DFT results

r²SCAN+D3(BJ)-ATM predicts that a neutral Zr antisite on the Te site in a sheet of ZrTe (Zr-rich limit, 36-atom supercell) (remark: doubtful: it includes the strain energy of another functional's geometry) has an E_form of 1.74 eV. r²SCAN+SOC gives the neutral B interstitial in hexagonal SnAl5Sr5 (space group #187) (44-atom cell, chemical potentials of the pure elements) an E_form of 1.77 eV. r²SCAN gives a neutral Al vacancy (site 1 of 4) in Ti3Al7 (space group P-1) (30-atom cell, Al-rich) an E_form of 1.90 eV. PBEsol gives the neutral N interstitial in hexagonal Sc2La3Ge3 (space group #193) (32-atom cell, chemical potentials of the pure elements) an E_form of -3.02 eV. PET-OMat-S (machine-learned potential) gives a neutral Ge antisite on the Si site (site 2 of 7) in monoclinic GeSi13 (space group #5) (Ge-rich limit, 56-atom supercell) an E_form of 0.07 eV. HSE06 gives neutral interstitial Te in monoclinic Zn2HgTe3 (space group #6) (24-atom cell, chemical potentials of the pure elements) (remark: doubtful: it includes the strain energy of another functional's geometry) an E_form of 2.65 eV. BLYP predicts that a neutral Te vacancy defect (next to 4 Cd) in orthorhombic ZnCd3STe3 (space group #38) (32-atom cell, chemical potentials of the pure elements) (remark: doubtful: it includes the strain energy of another functional's geometry) has an E_form of 0.77 eV. r²SCAN-L predicts that a neutral Au vacancy defect in tetragonal CuAuCaGe2 (space group #119) (25-atom cell, chemical potentials of the pure elements) (remark: doubtful: it includes the strain energy of another functional's geometry) has an E_form of 0.47 eV.